Computed values

| compound | system | theory | remark | electromechanical coupling kt² [%] |
|---|---|---|---|---|
| wurtzite GaN co-doped with Mg (33.3% of cation sites) and Nb (16.7% of cation sites) | fully relaxed, single Ga24Mg16Nb8N48 SQS | r2SCAN meta-GGA | not checked against measurements | 10.0 |
| wurtzite GaN:Ge with 12.5% cation-site substitution and 4.17% of cation sites vacant for charge compensation | fully relaxed, single Ga40Ge6N48 SQS | GGA-PBEsol | not checked against measurements | 1.7 |